First-principles data

r2SCAN predicts that P42/nmc-phase HfO2 with 12.5% Gd and 6.25% Si cation substitution, compensated by vacancies on 3.12% of the O sites (stress-free, one quasi-random Hf26Gd4Si2O62 cell) (remark: not checked against measurements; the tetragonal cell is distorted, and is tetragonal only on average) has a shortest lattice parameter of the pseudocubic cell of 5.119 Å, a median of the three pseudocubic lattice parameters of 5.122 Å and a length of the longest pseudocubic cell edge of 5.170 Å.
LDA predicts that Hf0.5Zr0.5O2 (Pca2₁) doped with Ge at 6.25% of the cation sublattice (clamped to the polar phase's (001) plane at -1% biaxial strain, in its own lowest orientation, one quasi-random Hf15Zr15Ge2O64 cell) (remark: not checked against measurements) has a shortest lattice parameter of the pseudocubic cell of 4.927 Å, a median of the three pseudocubic lattice parameters of 5.037 Å and a length of the longest pseudocubic cell edge of 5.162 Å.
r2SCAN gives aluminum-doped ZrO2, monoclinic P21/c polymorph, 6.25% cation-site substitution, 1.56% of O sites vacant as compensation (clamped to the polar phase's (001) plane at +2% biaxial strain, in its own lowest orientation, one quasi-random Zr30Al2O63 cell) (remark: not checked against measurements) a shortest lattice parameter of the pseudocubic cell of 5.151 Å, a median of the three pseudocubic lattice parameters of 5.155 Å and a length of the longest pseudocubic cell edge of 5.382 Å.
LDA predicts that tetragonal HfO2 in P42/nmc with Zr on 75% of cation sites, dopants filling adjacent cation planes in sequence, normal to b of the polar phase (stress-free, Zr24Hf8O64 cell) has a shortest lattice parameter of the pseudocubic cell of 5.024 Å, a median of the three pseudocubic lattice parameters of 5.025 Å and a length of the longest pseudocubic cell edge of 5.109 Å.
r2SCAN gives Ti-doped tetragonal ZrO2 (P42/nmc) with 6.25% of the cation sites substituted (clamped to the polar phase's (111) plane at -1% biaxial strain, in its own lowest orientation, one quasi-random Zr30Ti2O64 cell) (remark: not checked against measurements) a shortest lattice parameter of the pseudocubic cell of 5.079 Å, a median of the three pseudocubic lattice parameters of 5.082 Å and a length of the longest pseudocubic cell edge of 5.252 Å.
r²SCAN+rVV10 predicts that Co-substituted Pbca HfO2 (antipolar orthorhombic), Co/(all cations) = 3.12%, compensating O vacancy site fraction = 1.56% (stress-free, one quasi-random Hf31CoO63 cell) (remark: not checked against measurements) has a shortest lattice parameter of the pseudocubic cell of 4.988 Å, a median of the three pseudocubic lattice parameters of 5.057 Å and a length of the longest pseudocubic cell edge of 5.213 Å.
r2SCAN predicts that Al/F co-substituted tetragonal Hf0.5Zr0.5O2 of space group P42/nmc, with Al on 3.12% of cation sites and F on 1.56% of anion sites (stress-free, one quasi-random Zr16Hf15AlO63F cell) (remark: not checked against measurements; the tetragonal cell has distorted in this method) has a shortest lattice parameter of the pseudocubic cell of 5.078 Å, a median of the three pseudocubic lattice parameters of 5.090 Å and a length of the longest pseudocubic cell edge of 5.231 Å.
r2SCAN predicts that monoclinic (P21/c) Hf0.5Zr0.5O2 with Sc on 6.25% of the cation sites and compensating vacancies on 1.56% of the O sites (clamped to the polar phase's (111) plane at 0% biaxial strain, in its own lowest orientation, one quasi-random Hf15Zr15Sc2O63 cell) (remark: not checked against measurements; the monoclinic phase is strongly distorted) has a shortest lattice parameter of the pseudocubic cell of 5.081 Å, a median of the three pseudocubic lattice parameters of 5.190 Å and a length of the longest pseudocubic cell edge of 5.403 Å.